First-principles data

At the r²SCAN level, the Li-Mg-Ag-In compound LiMgAgIn (space group F-43m, #216) shows a volume of 18 Å³/atom.

At the r2SCAN+rVV10 level, the calcium palladium hydride CaPdH2 (space group P4/mmm, #123) shows a volume of 12 Å³/atom.

According to r2SCAN+rVV10, the rubidium niobium sulfide RbNbS2 (space group R3m, #160) has a volume of 21 Å³/atom.

At the optB86b-vdW level, Sr4Sb4I3 (space group I4/mmm, #139) shows a volume of 34 Å³/atom.